Computed values

DFT-r2SCAN run on a-In–Ga–Zn–O with cation ratio In:Ga:Zn = 1:2:1, In atom (neighbours O at 2.13, 2.14, 2.14, 2.15, 2.21 and 2.45 Å; nearest metal Zn at 3.02 Å; 3.59 Å from the defect) at an O vacancy (charge +1; the missing O was bonded to 3 Ga; nearest metals Ga at 1.8 Å, Ga at 1.9 Å, Ga at 2.2 Å, Zn at 2.8 Å and Ga at 3.5 Å) (remark: not checked against measurements; a learned potential made the glass; this method's Ga and In couplings were 30 to 70% too small in two measured radicals; the isotropic part lacks core polarization; this form is never the stable one in HSE06) finished: ¹¹⁵In isotropic hyperfine coupling constant = 59.8 MHz, smallest-magnitude eigenvalue of the In-115 hyperfine matrix = 56.9 MHz, second-strongest principal hyperfine coupling to the indium-115 nucleus = 57.4 MHz, ¹¹⁵In A-tensor principal value (largest by absolute value) = 65.1 MHz